Task: estimate the DFT-PBEsol result for In1 Ni1 Sc2 (space group P4/mmm, #123).
Answer: atomic volume 18.4 A^3/atom

Q: What does r²SCAN+D3(BJ)-ATM+SOC give for ordered In0.6Ga0.4P0.4As0.6 (space group R3m, #160)?
A: The atomic volume is 24.8 A^3/atom.